crystal; space group; system; theory; remark; result
monoclinic zirconium oxide; P21/c; vacancy-mediated N diffusion on the O sublattice, monoclinic, singly negative; r²SCAN; -; "migration barrier (along [0 1 0]) 2.69 eV; top of the highest hop in which the guest moves 2.59 eV; upper bound on the migration barrier (within the (1 0 0) plane) 2.82 eV; upper bound on the migration barrier (in all three dimensions) 2.95 eV"
aluminium nitride; -; vacancy-mediated Hf diffusion on the Al sublattice, wurtzite, doubly negative; HSE; this method missed its lab check; migration barrier (in all three dimensions) 2.93 eV
cubic yttrium(III) oxide; Ia-3; W hopping between interstitial positions, bixbyite, doubly positive, unpaired electrons: 2; r²SCAN; -; migration barrier (in all three dimensions) 2.31 eV
aluminium oxide; -; H hopping between interstitial positions, θ-phase, singly negative; r²SCAN; this method missed its lab check; migration barrier (along [0 1 0]) 1.33 eV
carborundum; -; Cr hopping between interstitial positions, 3C, singly positive, unpaired electrons: 5; CCSD(T) embedded in RPA+; "The region's orbitals weren't clearly set apart from the rest in both structures, so the two regions may not be alike; this method missed its lab check"; migration barrier (in all three dimensions) 3.19 eV
GaN; -; Mg migration by the vacancy mechanism, wurtzite, on Ga's site, paired with a vacancy of Ga, charge -4; r²SCAN; "The guest and the vacancy have formal charges of one sign, so they may repel, and be kept together only by the definition; this method missed its lab check"; migration barrier (within the (0 0 1) plane) 2.22 eV
zinc telluride; -; vacancy-mediated Ga diffusion on the Zn sublattice, zinc-blende, singly negative; RPA+ on r²SCAN's orbitals; this method missed its lab check; migration barrier (in all three dimensions) 1.66 eV
cubic titanium(IV) carbide; Fm-3m; vacancy-mediated Cu diffusion on the Ti sublattice, rock-salt; r²SCAN; "The search reached its limit of time before it had tried every likely hop, so a lower path is likelier than usual; The C atoms round a vacancy of Ti can bond to each other in many ways, of which a search meets only some"; "migration barrier (in all three dimensions) 4.78 eV; top of the highest hop in which the guest moves 2.27 eV"
TiO2; P42/mnm; Zn migration by the interstitial mechanism, rutile, charge +2; HSE; -; migration barrier (along [0 0 1]) 0.08 eV
caesium fluoride; -; F vacancy diffusion, rock-salt, singly positive; r²SCAN; -; migration barrier (one hop, over the shortest distance, 4.25 Å) 0.47 eV
tetragonal ordered In0.5Ga0.5As; P-4m2; P hopping between interstitial positions, ordered zinc-blende, singly positive; HSE; -; migration barrier (within the (0 0 1) plane) 0.84 eV
BN; P63/mmc; In migration by the interstitial mechanism, hexagonal, charge +1; r²SCAN; -; migration barrier (within the (0 0 1) plane) 0.14 eV
lithium metatantalate; -; O vacancy diffusion, rhombohedral, doubly positive; HSE; not checked against measurements; migration barrier (one hop, over the shortest distance, 2.72 Å) 0.89 eV
C; -; Hf migration by the interstitial mechanism, diamond-cubic, charge 0; RPA+ on HSE06's orbitals; In earlier runs, with the minimum in another orientation, r2SCAN's value in the smaller cell differed from the larger cell's by 0.27 eV; migration barrier (in all three dimensions) 3.33 eV
InP; -; N migration by the interstitial mechanism, zinc-blende, charge 0, unpaired electrons: 1; CCSD(T) embedded in RPA+; "In r2SCAN, at the highest saddle, a mostly filled level lies 0.20 eV above the host's conduction edge, so with that method's gap the defect may not hold this charge there; The program warned of gap_may_close and lost_moment; The region's orbitals weren't clearly set apart from the rest in both structures, so the two regions may not be alike"; migration barrier (in all three dimensions) 1.31 eV
orthorhombic RbLiThS3; Cmcm; Li vacancy diffusion, ion charge: 1, path: the easiest; r²SCAN+rVV10 on a learned potential's paths; -; migration barrier 1.44 eV
indium sesquioxide; -; O vacancy diffusion, bixbyite, doubly positive; CCSD(T) embedded in RPA+; not checked against measurements; migration barrier (one hop, over the shortest distance, 2.81 Å) 0.87 eV
tin(IV) oxide; -; Sn vacancy diffusion, rutile, net charge -4; RPA+ on r²SCAN's orbitals; "In 72 sites r2SCAN's value is 3.32 eV, so it may not be converged with the cell's size; not checked against measurements"; migration barrier (one hop, over the second shortest distance, 3.73 Å) 3.03 eV
tetragonal CaCu2O4; I41/a; O vacancy diffusion, ion charge: -2, path: the easiest; HSE06 on a learned potential's paths; -; migration barrier 1.38 eV
yttrium(III) fluoride; -; Zn hopping between interstitial positions, orthorhombic, doubly positive; r²SCAN; this method missed its lab check; migration barrier (along [0 1 0]) 1.44 eV
yttrium aluminium garnet; -; C hopping between interstitial positions, garnet, net charge +4; CCSD(T) embedded in RPA+; this method missed its lab check; migration barrier (in all three dimensions) 2.19 eV
cubic lanthanum zirconium oxide; Fd-3m; O hopping between interstitial positions, ion charge: -2, path: the easiest; HSE06 on a learned potential's paths; -; migration barrier 2.57 eV
hafnium dioxide; -; Al hopping between interstitial positions, polar orthorhombic, triply positive; RPA+ on HSE06's orbitals; "1 of the search's elastic bands or relaxations gave no result, which could hide a lower path; this method missed its lab check"; migration barrier (along [0 0 1]) 2.14 eV
orthorhombic Sr3Sn2O7; Cmcm; O hopping between interstitial positions, path: the easiest; r²SCAN on a learned potential's paths; -; migration barrier 1.18 eV